First-principles data

HSE06 at r2SCAN's lattice gives Al on Si's site next to C on Si's site in diamond cubic Si (Fd-3m) (charge -1, C3v symmetry) an average distance between the defect C and its 3 neighbouring Si atoms in a supercell of 64 lattice sites sampled at a single k-point of 1.979 angstrom and an Al-C bond distance at the defect in the 64-site cell with one k-point of 2.099 angstrom. r2SCAN+rVV10 predicts that the reaction Si-O + H2O → Si-OH + H-O of one molecule with one Si-O bond in CH<sub>2</sub>-bridged OSG (SiCOH) with CH<sub>2</sub> at 25% of the bridging sites (modeled as Si<sub>32</sub>C<sub>16</sub>O<sub>48</sub>H<sub>32</sub>) (at one 1.64 Å bond picked as typical, with the attacked Si bonded to 2 O and 2 C, and the leaving O to 2 Si at an angle of 131° to the bond, at the transition state) (remark: the glass is a bond-switching model; the highest of 2 saddles) has a Bader atomic charge Q of the attacked silicon centre of 3.02 e, an atoms-in-molecules (AIM) net charge of the leaving oxygen of -1.45 e, a QTAIM charge of the molecule's O atom of -1.42 e and an AIM charge on the hydrogen atom being transferred of 0.66 e. ωB97M-V/SMD//B3LYP-D4 predicts that the third transition state in the aqueous cleavage of the Ge-Ge bond of Ge(GeH3)(OH)2-GeH3 (a cluster model of germanium) by H3PO4 (3 further explicit waters, etchant at 1 mol/L, associative path; at this point: 2 H transfers) has an IAO charge on the central Ge atom of 1.34 e and an IAO partial charge of the leaving germanium atom of -0.21 e. HSE06 ΔSCF on r2SCAN+rVV10 geometries predicts that a C atom (bonded to 3 H and N; C-N 1.48 Å) of intact adsorbed SiMe3(NMe2) on bare monoclinic HfO2(-111) (coverage 0.76 per nm²) (remark: its lab check passed, but had no case like this) has a C 1s BE (vs. E<sub>vac</sub> of the adsorbate-free surface, one-point calibration to experiment) of 291.06 eV. r2SCAN+rVV10 gives an inhibitor layer of ethanol (bound by EtOH → C2H5O* + ½ H2) on bare Ru(0001) (1.57 nm² cell) (remark: this method missed its lab check on layers' densities and losses) a saturated surface coverage, with filling stopped when sites run out or the energy gain per further molecule is more than 0.7 eV below that of the first of 5.7 molecules per nm². r2SCAN+rVV10 gives HF-covered GaN(10-10) (4.1 HF/nm², initially bare) (0.99 nm² cell) a mean net atomic charge (Bader) of added F with 1 Ga neighbours of -0.76 e and an average F-Ga distance for added F with 1 bonded Ga neighbors of 1.773 angstrom. r²SCAN gives an H atom (neighbours Zn at 1.72 Å (which has 4 O), In at 2.13 Å (6 O); nearest O at 2.17 and 2.52 Å) with the most spin in its sphere at interstitial H (charge 0; as H on metal; nearest metals Zn at 1.7 Å, In at 2.1 Å, In at 2.7 Å, In at 3.1 Å and Ga at 3.3 Å) in amorphous InGaZnO4 (remark: a learned potential made the glass; the structure isn't a minimum in HSE06; this form is never the stable one in HSE06) a s-projected atomic spin population (PAW sphere) of 0.197 electrons. a mean-field microkinetic model on RPBE//rev-vdW-DF2 (worse than guessing on published processes) gives a thermal ALD recipe for PtSi (pulse order: PtF<sub>6</sub>, SiH<sub>3</sub>CH<sub>3</sub>) on PtSi(011) with Si surface termination (b < a < c cell) (doses: 10 Pa for 2 s then 100 Pa for 10 s, with 5 s purges) (remark: this model missed its lab check; some by-products' volatility is assumed; saturation is unsure, as dense layers rebuild the surface; self-limited growth, off the film's composition; not yet steady) a net Pt gain per ALD cycle at a substrate temperature of 400 °C of 0.58 atoms/nm² and a net Si gain per ALD cycle at a substrate temperature of 400 °C of 0.00 atoms/nm². B2GP-PLYP-D3(BJ)//ωB97X-D3(BJ) gives the gas-phase dissociation CuCp(SMe2) → CuCp + Me2S (remark: not checked against measurements) a BDE(0 K) of 1.74 eV. RPBE//r2SCAN+rVV10 predicts that the reaction Hf(acac)* + F* + Sn(acac)2(g) → Hf(acac)2* + SnF(acac)(g) at a top Hf atom (originally bonded to 6 F) on non-crystalline HfF<sub>4</sub> (1.39 nm² cell) (remark: not checked against measurements; a state may be metastable; one site of one small amorphous model) has a ΔE<sub>rxn</sub> for the ligand-uptake step of 0.73 eV. RPBE//rev-vdW-DF2 gives the reaction Ni(CH2CHCH2)* → Ni(CH2CHCH)* + H* on Si-terminated NiSi2(111) (remark: the barrier may be too low, as DFT didn't follow the whole path) an E<sub>TS</sub> − E<sub>IS</sub>, with the adsorbed reactant as initial state of 1.94 eV. r²SCAN gives diffusion of the pair of substitutional S and a vacancy on Rh sites along the Σ3 (111)[1-10] symmetric tilt grain boundary in CsCl-type RhAl (remark: not checked against measurements; a path might leave an antisite behind) a migration energy along [1-10] of 1.82 eV, a migration energy along [11-2] of 1.82 eV, a lowest-direction migration energy relative to bulk of -1.66 eV and a migration barrier in the easiest direction minus the bulk's, plus the segregation energy of -3.73 eV. r²SCAN predicts that near-interface oxygen vacancy in a-Al<sub>2</sub>O<sub>3</sub>/a-InGaZnO<sub>4</sub> (1.4 Å into the amorphous Al2O3 from interface 2, total charge +2, reaction: H in the O vacancy + H on a nearby anion → the vacancy + H2) (remark: one path at one site in one model; the end differs between HSE06 and r2SCAN; not checked against measurements) has a reverse energy barrier of 0.84 eV. r2SCAN+rVV10 predicts that single Cu atom on suspended pristine single-layer h-BN, 2% biaxial tension applied (remark: this method missed its lab check) has an adsorption energy at the most stable site, relative to the isolated atom (positive = bound) of 0.62 eV, an E<sub>TS</sub> − E<sub>free</sub> atom for penetration through the sheet of 5.52 eV, a most favourable site energy per Cu atom relative to bulk Cu of 3.51 eV and a transition-state energy of through-layer migration, bulk copper as reference of 9.65 eV. r2SCAN+rVV10 gives cerium-doped HfO<sub>2</sub> in the polar Pca2_1 phase, Ce on 6.25% of cation sites ((001) film at -1% biaxial strain, one quasi-random Hf30Ce2O64 cell, uniform polarization reversal with oxygen crossing the cation planes, through Pbcm) a volume per cation at the transition state of 32.69 Å^3 and a computed band-gap energy (at the transition state) of 2.32 eV. r²SCAN gives the 12 O atoms (those within 4 Å of the defect) at an O vacancy (charge 0; the missing O was bonded to 3 Ga; nearest metals Ga at 1.5 Å, Ga at 1.6 Å, Ga at 2.2 Å, Ga at 3.4 Å and Ga at 3.7 Å) in amorphous Ga-Zn oxide (Ga:Zn = 5:1) (remark: not checked against measurements; a learned potential made the glass) a mean O 1s ΔBE (initial state, same atoms, defective minus defect-free) of -0.02 eV. transition-state theory on rev-vdW-DF2//r2SCAN+rVV10 gives the reaction Mo(NMe2)4 → C8H23MoN4* + H* (by C-H scission; Mo(NMe2)4 = tetrakis(dimethylamido)molybdenum) at a full inhibitor layer of butanethiol (bound by BuSH → C4H9* + S* + ½ H2; 2.7 per nm²), less one molecule per cell, on clean tungsten (110) surface (1.48 nm² cell, gas at 10 Pa) (remark: not checked against measurements; an unconfirmed saddle; assumes that the H is carried off; its electronic state is in doubt; with estimated vibrations) a lg(r<sub>net</sub> / s⁻¹) per site, competing pathways excluded, T = 150 °C of -0.8, a lg(r<sub>net</sub> / s⁻¹) per site, competing pathways excluded, T = 250 °C of -1.8 and a lg(r<sub>net</sub> / s⁻¹) per site, competing pathways excluded, T = 350 °C of -2.5. HISS gives P at the O position in rock-salt MgO (net spin 0 μB at charge +5 and 1 μB at charge +4) (remark: it has rearranged away from the named sites; one charge is never the lowest (negative U); an unsure charge correction; such values missed their lab check) a relaxation energy in charge state +5, from the equilibrium geometry of charge state +4 of 3.56 eV and a relaxation energy in charge state +4, from the equilibrium geometry of charge state +5 of 2.25 eV. ωB97M-V/SMD//B3LYP-D4 gives the third transition state in the aqueous cleavage of the Si-N bond of SiH(OH)2-NHSiH3 (a cluster model of silicon nitride) by water (helped by H3PO4) (3 further explicit waters, etchant at 1 mol/L, associative path; at this point: Si-N breaks) a bond order (Wiberg) of the Si–N linkage to the departing fragment of 0.18, an IAO charge on the central Si atom of 1.64 e and an IAO partial charge of the leaving nitrogen atom of -0.98 e. r2SCAN+rVV10 gives an O atom (in C5HF6O2; bonded to C) of reacted hexafluoroacetylacetone (enol) (split into C5HF6O2 (on Si) and H (on O)) on dehydrated a-SiO<sub>2</sub> (strained, exposed Si sites, 1.4 free OH nm⁻²) (coverage 0.69 per nm²) (remark: one small patch, and a learned potential made the glass; the surface is metastable, as it has a lower form; other products may be lower) an O–C bond length of 1.21 angstrom and a Δz above the uppermost heavy atom of the adsorbate-free surface of 0.6 angstrom. LAK on r2SCAN geometries gives an O atom (bonded to 4 In; 3.49 Å from the defect) at interstitial H (charge +1; as a hydroxyl; nearest metals Zn at 2.3 Å, Zn at 2.5 Å, In at 2.7 Å, Zn at 2.7 Å and In at 2.9 Å) in In-Zn-O in the amorphous phase (In:Zn at. ratio 1:1) (remark: such values missed their lab check; a learned potential made the glass; includes a lasting rearrangement of the glass) a ¹⁷O NMR quadrupolar coupling parameter C_Q of -0.76 MHz. HSE06 ΔSCF predicts that an O atom (bonded to 1 Zn at 2.01 Å, 1 In at 2.06 Å and 2 Hf at 2.23 to 2.58 Å; 0.5 Å into the amorphous InGaZnO4 from the interface) in a stack of non-crystalline HfO<sub>2</sub> layer over a non-crystalline InGaZnO<sub>4</sub> underlayer (remark: atoms' shifts narrowly missed their lab check; one small model of the interface) has an O 1s core-level shift with respect to the mean binding energy in the a-InGaZnO<sub>4</sub> interior of -0.73 eV. DD-RSH-CAM gives Cl on P's site in In4AsP3 (P-43m) (an ordered alloy) (remark: a further charge may be stable) a most positive thermodynamically stable charge state of 2 e and a lowest stable charge state of 0.00 e. PBE0-D3(BJ)//ωB97X-D3(BJ) gives gaseous Ga(NMe2) (name: (dimethylamido)gallium) a vertical ionization potential of 7.84 eV.